Computed values

* tetragonal RbBr2Cl (P4/mmm): TPSS theoretical direct band gap 1.941 eV